C2MoTa2V (space group P3m1, trigonal) by N12 => density of states within about 0.4 eV of the Fermi level 0.436 states/eV per atom
Cl6CsMnV (space group P312, trigonal) by WC => density of states within about 0.2 eV of the Fermi level 0.800 states/eV per atom, spin polarisation near the Fermi level 100 %, largest spin moment on one atom 4.551 μB
Ge6SnTe8 (space group R-3, rhombohedral), freestanding sheet, 1-layer by HSE => theoretical smallest direct gap 0.739 eV
Al4Co4Rh2Ru2Ta3Ti (space group Fmm2, orthorhombic) by GGA-PBEsol => density of states within about 0.4 eV of the Fermi level 0.696 states/eV per atom, spin polarisation near the Fermi level 19.41 %, largest spin moment on one atom 0.730 μB, energy of mixing from Ti2RuRhCo2Al2 and Ta2RuRhCo2Al2 in the P-4m2 structure 0.326 meV/atom
Br4ITl5 (space group C2/m, monoclinic) by mBEEF (remark: doubtful: it includes the strain energy of another functional's geometry) => formation energy -0.99 eV/atom
CoNaNi2O6 (space group C2/m, monoclinic), N incorporated on the O sublattice (site 1 of 2), on 1 of 30 sublattice sites by r²SCAN => net spin moment of the cell 1 μB, largest spin moment on one atom 0.493 μB
Ca2Ga3HfPt4 (space group P-4m2, tetragonal), neutral vacant Pt site (site 2 of 3), 30 atoms/cell by GGA-PBEsol => density of states within about 0.4 eV of the Fermi level 0.521 states/eV per atom
NbTi2Zn (space group P4/mmm, tetragonal), neutral Zn antisite on the Ti site, 32 atoms/cell by GGA-PBEsol => density of states within about 0.4 eV of the Fermi level 1.020 states/eV per atom
CdGeO6Te (space group P312, trigonal), (11-20) surface plane, thickness t = 10.1 Å by r²SCAN => mean distance to the nearest neighbour 1.897 Å, distance between the film's outermost nuclei 9.617 Å, shortest distance between two atoms 1.702 Å
Sc2TiB6 (space group P6/mmm) by HSE (remark: doubtful: it includes the strain energy of another functional's geometry) => formation energy -0.98 eV/atom
Sc2Pd2Ge3 (space group Cmcm) by r²SCAN+SOC (remark: doubtful: it includes the strain energy of another functional's geometry) => formation energy -0.78 eV/atom
Fe2GeMn4Si (space group P-4m2, tetragonal), neutral Si antisite on the Mn site (site 3 of 3), 32-atom supercell, referenced to the pure elements by optPBE-vdW (remark: doubtful: it includes the strain energy of another functional's geometry) => formation energy 2.48 eV
Ag4AlGa3Te8 (space group P1, triclinic) by PET-OMat-S (machine-learned potential) => volume 31.1 Å³/atom
nickel dioxide (NiO2) (space group P63mc, hexagonal), freestanding sheet, thickness of 4 layers by r²SCAN+D3(BJ) => electron affinity 7.09 eV
CHfNZr (space group P3m1, trigonal), (11-20) surface plane, thickness t = 4.8 Å by BEEF-vdW => density of states within about 0.2 eV of the Fermi level 0.556 states/eV per atom
FeGa (space group R-3m, rhombohedral) by GGA-PBEsol => density of states within about 0.4 eV of the Fermi level 0.748 states/eV per atom, spin polarisation near the Fermi level -30.56 %, largest spin moment on one atom 2.068 μB
Ag2AsNaO4 (space group I-42m, tetragonal), Bi incorporated on the As sublattice, on 1 of 4 sublattice sites by r²SCAN => theoretical widest gap near the Fermi level 0.392 eV, theoretical gap between filled and empty levels 0.392 eV
Ca2IrRuSn4 (space group Pm, monoclinic) by optB88-vdW => theoretical band gap 0.00 eV
AuCu5 (space group P-62m, hexagonal) by WC => density of states within about 0.2 eV of the Fermi level 0.316 states/eV per atom
Ge2Ni2Pd4Si (space group Amm2, orthorhombic) by GGA-PBEsol => elastic Debye temperature 347.4 K
Ag2SnY2 (space group P4/mbm, tetragonal) by PET-OMat-S (machine-learned potential) => formation energy -0.46 eV/atom
F2O2Rb (space group C2/m, monoclinic) by GGA-PBEsol => density of states within about 0.2 eV of the Fermi level 0.859 states/eV per atom
BiGaSb2Se6 (space group Cm, monoclinic), freestanding sheet, thickness of 2 layers by rVV10 (remark: doubtful) => ionization potential 5.56 eV
AsBiSr3 (space group Pmmn, orthorhombic) by PET-MAD-S 1.6 (machine-learned potential) => volume 36.5 Å³/atom
D019 WIr3 (space group P63/mmc), Lu substituting for W, 1 in 6 by r²SCAN+SOC => density of states within about 0.4 eV of the Fermi level 0.451 states/eV per atom
Ga3K (space group F222, orthorhombic), Sn incorporated on the Ga sublattice (4-fold site), on 1 of 18 sublattice sites by r²SCAN => lattice constant a 8.783 Å, lattice constant b 8.969 Å, lattice constant c 14.95 Å, mean distance from the doped site to its 4 nearest neighbours 2.639 Å, change in volume per atom 2.963 %
Au5Ba2Pt5 (space group Pmmm, orthorhombic) by PET-OMat-S (machine-learned potential) => bulk modulus 110 GPa
CN4Ti8 (space group P-4m2, tetragonal), Hf incorporated on the Ti sublattice (site 4 of 4), on 1 of 16 sublattice sites by MACE-MPA-0 (machine-learned potential) => substitution energy 0.10 eV
YFeF6 (space group Fm-3m) by PET-OMat-S (machine-learned potential) => bulk modulus 85 GPa
Ag3F7Fe (space group Cmmm, orthorhombic), Br incorporated on the F sublattice (2-fold site), 7.14% Br substitution by HSE12s (remark: not the ground state) => net spin moment of the cell 8 μB, largest spin moment on one atom 4.284 μB
Ir6Ti5Zn (space group Immm, orthorhombic), (0 0 1) surface plane, thickness t = 6.2 Å by HSE => theoretical band gap 0.00 eV
Cd2LaMg4Y (space group P4/mmm, tetragonal) by GAM => formation energy -0.12 eV/atom